Calculated properties

We ran PBEsol on Ga3InAsSb3 (Pm, No. 6) and found that its E_f is -0.11 eV atom⁻¹.

When BiIn (P4/nmm, No. 129) is calculated with PBEsol, the mean density of states in a window of roughly ±0.4 eV centred on EF is 0.359 states/eV per atom.